At the r2SCAN+rVV10 level, YAgCuTe3 (P2_1/m) shows an enthalpy of formation of -0.65 eV/atom.
At the r2SCAN+rVV10 level, Na2CeHfSe4 (P2/m) shows an enthalpy of formation of -1.65 eV/atom.
According to r2SCAN, Co4Be3B (P4/mmm) has an enthalpy of formation of -0.19 eV/atom.
According to r2SCAN, Pt7Cu2 (P-31m) has an enthalpy of formation of -0.10 eV/atom.
According to r2SCAN+rVV10, C17H16ClNO (P2_1) has an enthalpy of formation of -0.10 eV/atom.
At the r2SCAN level, YRh3Sn2 (P6/mmm) shows an enthalpy of formation of -0.64 eV/atom.
At the r2SCAN level, CuFeCr4Se4S4 (F-43m) shows an enthalpy of formation of -0.81 eV/atom.
At the r2SCAN+U level, NiP2O7 (R-3) shows an enthalpy of formation of -1.81 eV/atom.
According to r2SCAN, Ca3OSe2 (C2/c) has an enthalpy of formation of -2.52 eV/atom.
At the r2SCAN+rVV10 level, Cs2ThI8 (C2/m) shows an enthalpy of formation of -1.27 eV/atom.
At the r2SCAN+rVV10 level, Fr2AgBiI6 (Fm-3m) shows an enthalpy of formation of -0.99 eV/atom.
At the r2SCAN level, SrRh6Sn3As (P-6m2) shows an enthalpy of formation of -0.57 eV/atom.
At the r2SCAN+U level, LaMnGaO5 (Pbam) shows an enthalpy of formation of -2.65 eV/atom.
According to r2SCAN, CsAgF5 (Immm) has an enthalpy of formation of -1.70 eV/atom.
According to r2SCAN+U+rVV10, RbTlFe2I8 (C2/m) has an enthalpy of formation of -0.54 eV/atom.
According to r2SCAN, Ba7AgAu4 (Cm) has an enthalpy of formation of -0.56 eV/atom.
At the r2SCAN+rVV10 level, GaAlBi2 (R3m) shows an enthalpy of formation of 0.02 eV/atom.
According to r2SCAN+rVV10, K2RaCl4 (Cmcm) has an enthalpy of formation of -2.52 eV/atom.
According to r2SCAN, CePS (Pnma) has an enthalpy of formation of -1.83 eV/atom.
At the r2SCAN level, Y3Cu6Sn5 (Immm) shows an enthalpy of formation of -0.43 eV/atom.
According to r2SCAN+rVV10, RbAgCdS2 (Cmme) has an enthalpy of formation of -0.81 eV/atom.
At the r2SCAN level, TaRu3Ga2 (P4/mmm) shows an enthalpy of formation of -0.50 eV/atom.
At the r2SCAN+rVV10 level, CeBr2Cl2 (P2/c) shows an enthalpy of formation of -1.96 eV/atom.
At the r2SCAN level, Sc4Ni2PtAu (R-3m) shows an enthalpy of formation of -0.77 eV/atom.
According to r2SCAN, SrYIO6 (P-31c) has an enthalpy of formation of -2.08 eV/atom.
At the r2SCAN+U level, Fe6O7F5 (C2) shows an enthalpy of formation of -1.95 eV/atom.
According to r2SCAN, TaVC (P3m1) has an enthalpy of formation of -0.58 eV/atom.
According to r2SCAN, BaNiRuP2 (I-4m2) has an enthalpy of formation of -0.95 eV/atom.
According to r2SCAN, Ca2Rh5SiB2 (P4/mbm) has an enthalpy of formation of -0.71 eV/atom.
At the r2SCAN+U level, Ca2Ni3O8 (C2/m) shows an enthalpy of formation of -1.59 eV/atom.
At the r2SCAN+U level, CsNa2CrO4 (I-42m) shows an enthalpy of formation of -1.96 eV/atom.
According to r2SCAN, Zr7Bi2 (P-62m) has an enthalpy of formation of -0.22 eV/atom.